## LaCuO3 (R-3c, #167), magnesium atom occupying a lanthanum lattice site (MgLa), 1 in 8
DFT-PBEsol results
substitutional energy: 4.87 eV